{"formula": "isolated P⁰–P⁰ atom pair", "case": "different orbitals for different spins, lowest state found", "xc": "scalar-relativistic r²SCAN", "expectation value of the S² operator with the atoms 1.5 Å apart": 0.00, "expectation value of the S² operator with the atoms 1.6 Å apart": 0.00, "expectation value of the S² operator with the atoms 1.8 Å apart": 0.00}
{"formula": "pair of neutral Zn and Ta atoms in vacuum", "case": "different orbitals for different spins, lowest state found", "xc": "scalar-relativistic r²SCAN", "expectation value of the S² operator with the atoms 0.35 Å apart": 3.76, "expectation value of the S² operator with the atoms 0.4 Å apart": 0.76, "expectation value of the S² operator with the atoms 0.45 Å apart": 0.75, "expectation value of the S² operator with the atoms 0.5 Å apart": 0.76, "expectation value of the S² operator with the atoms 0.6 Å apart": 3.76, "expectation value of the S² operator with the atoms 0.7 Å apart": 3.76}
{"formula": "an isolated pair of neutral Se and Ag atoms", "case": "lowest electronic state found, spin-unrestricted", "xc": "scalar-relativistic r²SCAN", "expectation value of the S² operator with the atoms 0.3 Å apart": 0.75, "expectation value of the S² operator with the atoms 0.35 Å apart": 1.75, "expectation value of the S² operator with the atoms 0.4 Å apart": 0.75, "expectation value of the S² operator with the atoms 0.45 Å apart": 0.75, "expectation value of the S² operator with the atoms 0.5 Å apart": 0.75, "expectation value of the S² operator with the atoms 0.6 Å apart": 0.76}
{"formula": "an isolated pair of neutral Si and Ti atoms", "case": "lowest electronic state found, spin-unrestricted", "xc": "scalar-relativistic r²SCAN", "expectation value of the S² operator with the atoms 0.45 Å apart": 2.01, "expectation value of the S² operator with the atoms 0.5 Å apart": 2.01, "expectation value of the S² operator with the atoms 0.6 Å apart": 2.01, "expectation value of the S² operator with the atoms 0.7 Å apart": 2.01, "expectation value of the S² operator with the atoms 0.8 Å apart": 6.03, "expectation value of the S² operator with the atoms 0.9 Å apart": 2.79}